DFT results

Task: estimate the DFT-PBE result for NbTiSi$_4$ [Amm2, #38].
Answer: electronic DOS in a window of about ±0.4 eV centered on the Fermi energy 0.392 states/eV per atom

Task: estimate the revTPSS result for Ni$_8$Hf$_2$As$_3$P [Amm2, #38].
Answer: electronic DOS in a window of about ±0.4 eV centered on the Fermi energy 0.696 states/eV per atom

Q: What does DFT-PBEsol give for the neutral Hf vacancy (V$_{\mathrm{Hf}}$) (site 2 of 3) in WMoZrHf$_3$N$_6$ [R3, #146] (48 atoms/cell)?
A: The electronic DOS in a window of about ±0.4 eV centered on the Fermi energy is 0.415 states/eV per atom.

Q: What does DFT (LDA) give for CdHgTe2 [P4/mmm]?
A: The electronic DOS in a window of about ±0.4 eV centered on the Fermi energy is 0.430 states/eV per atom and the alloy formation enthalpy from the Fm$\bar{3}$m parent compounds CdTe and HgTe is 0.920 meV atom⁻¹.

Q: What does DFT-PBE give for Ga [Cmce]?
A: The electronic DOS in a window of about ±0.4 eV centered on the Fermi energy is 0.247 states/eV per atom.

Task: estimate the r2SCAN+SOC result for NiPtSi$_2$ [Pm, #6].
Answer: electronic DOS in a window of about ±0.4 eV centered on the Fermi energy 0.259 states/eV per atom

Task: estimate the DFT-PBEsol result for Ta$_4$SiC$_3$ [Pm$\bar{3}$m, #221].
Answer: electronic DOS in a window of about ±0.4 eV centered on the Fermi energy 0.391 states/eV per atom

Task: estimate the DFT-PBE result for In$_2$AsN [P$\bar{4}$m2, #115] (remark: doubtful).
Answer: electronic DOS in a window of about ±0.4 eV centered on the Fermi energy 0.151 states/eV per atom

Task: estimate the WC result for P on the N site (P$_{\mathrm{N}}$) (site 2 of 2) in WHfN [P31m, #157] (1/9 substitution).
Answer: electronic DOS in a window of about ±0.4 eV centered on the Fermi energy 0.350 states/eV per atom

Q: What does DFT-PBE give for Ga on the Si site (Ga$_{\mathrm{Si}}$) (site 4 of 4) in SnSi$_4$C$_3$Ge$_2$ [P3m1, #156] (Ga doping level: 25%)?
A: The electronic DOS in a window of about ±0.4 eV centered on the Fermi energy is 0.140 states/eV per atom.

Q: What does r2SCAN+rVV10 give for neutral antisite Ti on the Mo sublattice (Ti$_{\mathrm{Mo}}$) (site 1 of 2) in Mo$_2$TiWTe$_8$ [Pmm2, #25] (24 atoms/cell)?
A: The electronic DOS in a window of about ±0.4 eV centered on the Fermi energy is 0.575 states/eV per atom.

Task: estimate the DFT-r2SCAN result for PtTiZr$_2$Si$_4$ [Pm, #6].
Answer: electronic DOS in a window of about ±0.4 eV centered on the Fermi energy 0.482 states/eV per atom

Q: What does PBE+D3(BJ) give for Bi on the S site (Bi$_{\mathrm{S}}$) in MoNbSe$_2$S$_2$ [P$\bar{6}$m2, #187] (Bi doping level: 25%)?
A: The electronic DOS in a window of about ±0.4 eV centered on the Fermi energy is 0.518 states/eV per atom.

Task: estimate the DFT-r2SCAN result for a neutral N interstitial in Mo3Ag [P2/m] (24-atom cell).
Answer: electronic DOS in a window of about ±0.4 eV centered on the Fermi energy 0.638 states/eV per atom

Q: What does revPBE give for AuMo [R$\bar{3}$m, #166]?
A: The electronic DOS in a window of about ±0.4 eV centered on the Fermi energy is 1.417 states/eV per atom.

Q: What does DFT-r2SCAN give for Ta on the Ti site (Ta$_{\mathrm{Ti}}$) in Ti$_2$CSn MAX phase (Ta doping level: 25%)?
A: The electronic DOS in a window of about ±0.4 eV centered on the Fermi energy is 0.462 states/eV per atom.